Calculated properties

DFT (PBE) predicts that a vanadium substitutional on Nb in Nb2P3Ta [P-6m2] (1/8 substitution) has a substitutional energy of 0.65 eV. DFT-LDA predicts that a Cu substitutional on Co (Cu_Co) (6-fold site) in Co9S8 [I4/mmm] (1/18 substitution) (remark: doubtful: it includes the strain energy of another functional's geometry) has a substitutional energy of 1.58 eV. r2SCAN+rVV10 gives Mo substituting for W (next to 3 S and 3 Te) in W2S2SeTe [P3m1] (1 in 8) (remark: doubtful: it includes the strain energy of another functional's geometry) a substitutional energy of -0.50 eV. DFT-LDA predicts that S substituting for P (next to 1 Al, 2 B and 1 P) in AlBP2 [C2/m] (1 in 24) (remark: doubtful: it includes the strain energy of another functional's geometry) has a substitutional energy of 0.66 eV. DFT-LDA predicts that a Bi substitutional on Si (Bi_Si) (site 2 of 2) in 4H-CSi (1/16 substitution) (remark: doubtful: it includes the strain energy of another functional's geometry) has a substitutional energy of 6.79 eV. PET-OMat-S (machine-learned potential) gives a Pb substitutional on Mo (Pb_Mo) in CoMoSi [F-43m] (1/8 substitution) a substitutional energy of 1.25 eV. optB88-vdW gives an As substitutional on Ge (As_Ge) in CGeSi4 [P3m1] (1/4 substitution) (remark: doubtful: it includes the strain energy of another functional's geometry) a substitutional energy of 0.90 eV. SevenNet-l3i5 (machine-learned potential) gives a Ga substitutional on Fe (Ga_Fe) in CoFePt2 [P4/mmm] (1/8 substitution) a substitutional energy of -1.21 eV.